| Crystal | Space group | Case | Theory | Density of states within about 0.2 eV of the Fermi level [states/eV per atom] |
|---|---|---|---|---|
| tetragonal Lu5Se4S | No. 139 | biaxial ε∥ = -1%, (001) plane | hybrid DFT (HSE06) | 0.284 |